DFT results

## VRuCoSi3 [R3m], -2% biaxial strain in the (0001) plane
WC results
electronic DOS in a window of about ±0.2 eV centered on the Fermi energy: 0.571 states/eV per atom

## TiNbSe4 [P2/m], -2% biaxial strain parallel to (001)
GFN1-xTB (tight binding) results
remark: doubtful: the cell isn't fully relaxed
electronic DOS in a window of about ±0.2 eV centered on the Fermi energy: 1.503 states/eV per atom
energy difference ΔE with respect to the unstrained lattice: 19.68 meV per atom
half-trace of the in-plane stress tensor (compression negative): 3.742 GPa

## Nb2WTaC4 [Cm]
r²SCAN results
electronic DOS in a window of about ±0.2 eV centered on the Fermi energy: 0.603 states/eV per atom

## CrB-type TaB
rev-vdW-DF2 results
electronic DOS in a window of about ±0.2 eV centered on the Fermi energy: 0.214 states/eV per atom
mean carrier speed at the Fermi energy: 6.448 10⁵ m/s

## Y2Ni2Al [Immm]
HSE results
electronic DOS in a window of about ±0.2 eV centered on the Fermi energy: 0.471 states/eV per atom

## ordered ZnGa0.5Al0.5 [C2/m], pressure: 4 GPa
mBEEF results
electronic DOS in a window of about ±0.2 eV centered on the Fermi energy: 0.288 states/eV per atom
mean carrier speed at the Fermi energy: 14.10 10⁵ m/s

## TaAu3 [Pmmn]
PBEsol+SOC results
electronic DOS in a window of about ±0.2 eV centered on the Fermi energy: 0.348 states/eV per atom

## WCu4 [I4/mmm]
r²SCAN results
remark: doubtful
electronic DOS in a window of about ±0.2 eV centered on the Fermi energy: 0.438 states/eV per atom

## VPd2Ag [P4/mmm]
LAK results
electronic DOS in a window of about ±0.2 eV centered on the Fermi energy: 0.894 states/eV per atom
mean carrier speed at the Fermi energy: 3.404 10⁵ m/s

## Mn2AlSi [I4mm]
AM05 results
electronic DOS in a window of about ±0.2 eV centered on the Fermi energy: 0.585 states/eV per atom
mean carrier speed at the Fermi energy: 2.099 10⁵ m/s

## NiAu2CuSn2 [Immm], +1.5% axial strain in the [001] direction
GGA-PBEsol results
electronic DOS in a window of about ±0.2 eV centered on the Fermi energy: 0.425 states/eV per atom
energy difference ΔE with respect to the unstrained lattice: 1.454 meV per atom
axial stress under uniaxial loading (tensile positive): 1.837 GPa

## ZrGe [Fm-3m]
SCAN results
electronic DOS in a window of about ±0.2 eV centered on the Fermi energy: 0.229 states/eV per atom
mean carrier speed at the Fermi energy: 4.844 10⁵ m/s

## Ni3In2Ge [P6/mmm]
optB86b-vdW results
electronic DOS in a window of about ±0.2 eV centered on the Fermi energy: 0.560 states/eV per atom

## RuCu [I4_1/amd]
r2SCAN+SOC results
electronic DOS in a window of about ±0.2 eV centered on the Fermi energy: 0.982 states/eV per atom
mean carrier speed at the Fermi energy: 3.273 10⁵ m/s

## TaSi [Pnma]
DFT-LDA results
electronic DOS in a window of about ±0.2 eV centered on the Fermi energy: 0.524 states/eV per atom

## ordered Ta0.5Nb1.5Se [P4mm]
LDA (VWN) results
electronic DOS in a window of about ±0.2 eV centered on the Fermi energy: 0.635 states/eV per atom

## W4Rh [I4/mmm]
DFT-LDA results
electronic DOS in a window of about ±0.2 eV centered on the Fermi energy: 1.291 states/eV per atom

## delafossite PtCoO2, [0001]–[11-20] shear strain: +2.25%
DFT-LDA results
electronic DOS in a window of about ±0.2 eV centered on the Fermi energy: 0.206 states/eV per atom
mean carrier speed at the Fermi energy: 5.711 10⁵ m/s
energy difference ΔE with respect to the unstrained lattice: 1.379 meV per atom
τ: 1.990 GPa
polarization-averaged intraband plasma energy: 4.645 eV
ρ × λ (directional average): 20.07 10⁻¹⁶ Ω m²

## Ir5InAl4 [P4/mmm]
BEEF-vdW results
electronic DOS in a window of about ±0.2 eV centered on the Fermi energy: 0.251 states/eV per atom

## Ag7Pt [Fm-3m], cell parameters taken from Rh7Pt
BEEF-vdW results
electronic DOS in a window of about ±0.2 eV centered on the Fermi energy: 0.211 states/eV per atom

## V2Pt3 [I4/mmm]
optB86b-vdW results
electronic DOS in a window of about ±0.2 eV centered on the Fermi energy: 0.703 states/eV per atom

## Rh2Cu3 [R-3m]
HSE results
electronic DOS in a window of about ±0.2 eV centered on the Fermi energy: 0.536 states/eV per atom
electron spin polarization in an energy window around EF: -61.36 %
largest atomic spin magnetic moment: 1.156 μB

## Hf3BN2 [Immm]
GGA-PBEsol results
electronic DOS in a window of about ±0.2 eV centered on the Fermi energy: 0.237 states/eV per atom

## MoTaC2 [P3m1]
GGA-PBEsol results
electronic DOS in a window of about ±0.2 eV centered on the Fermi energy: 0.442 states/eV per atom

## SiGe4C [P3m1], +2.25% uniaxial strain along [1-100], other dimensions held
DFT-LDA results
electronic DOS in a window of about ±0.2 eV centered on the Fermi energy: 0.072 states/eV per atom
energy difference ΔE with respect to the unstrained lattice: 4.649 meV per atom
axial stress under uniaxial loading (tensile positive): 3.638 GPa

## ZrNbW2N2 [Amm2]
optPBE-vdW results
electronic DOS in a window of about ±0.2 eV centered on the Fermi energy: 0.634 states/eV per atom

## ordered Hf0.5Zr0.5C [Pmmn]
DFT-LDA results
electronic DOS in a window of about ±0.2 eV centered on the Fermi energy: 0.148 states/eV per atom

## WHfTaC3 [Imm2]
HSEsol results
electronic DOS in a window of about ±0.2 eV centered on the Fermi energy: 0.271 states/eV per atom

## FeCo2Mg4 [I4/mmm]
BEEF-vdW results
electronic DOS in a window of about ±0.2 eV centered on the Fermi energy: 1.088 states/eV per atom
electron spin polarization in an energy window around EF: -64.43 %
largest atomic spin magnetic moment: 2.400 μB

## Ag4SnSb [P4/mmm], +1.5% (110) biaxial strain, out-of-plane dimension fixed
HSE results
electronic DOS in a window of about ±0.2 eV centered on the Fermi energy: 0.358 states/eV per atom
energy difference ΔE with respect to the unstrained lattice: 4.038 meV per atom
half-trace of the in-plane stress tensor (compression negative): 2.002 GPa

## Ta2Co [I4/mcm]
HSEsol results
electronic DOS in a window of about ±0.2 eV centered on the Fermi energy: 0.636 states/eV per atom

## SrAg2Zn2 [I4/mmm]
HSE results
remark: doubtful: it relaxed to a cell whose proportions differ from the given one's by over 8%
electronic DOS in a window of about ±0.2 eV centered on the Fermi energy: 0.404 states/eV per atom